Calculated properties

NbAu4Ag in P4/mmm / GAM / V/N 18.5 Å³/atom
CdHgSe2 in P4/nmm, 4/4 SL / PBEsol / V/N 22.6 Å³/atom
TaNbV4 in F-43m / OFR2 / V/N 14.8 Å³/atom
LaAuCuSn2 in P4/nmm / PET-OMat-S (machine-learned potential) / V/N 23.2 Å³/atom
BaSrCuO3 in Pmmm, 1/1 SL / MACE-MPA-0 (machine-learned potential) / V/N 16.3 Å³/atom
Mg2RuCu in P4/mmm / HSE12s / V/N 14.9 Å³/atom
Ni2BiSb in Amm2 / PET-OMat-S (machine-learned potential) / V/N 18.0 Å³/atom
Na2SrS2 in P-3m1 / SOGGA / V/N 24.0 Å³/atom
YInN in P3m1, 2/2 SL / PET-OMat-S (machine-learned potential) / V/N 18.6 Å³/atom
TiTa in Pmmn / MACE-MPA-0 (machine-learned potential) / V/N 17.6 Å³/atom
TiAu5 in Cmmm / PBEsol / V/N 16.8 Å³/atom
MgCdScN in P2/c, 2 + 2 superlattice / PBEsol / V/N 17.6 Å³/atom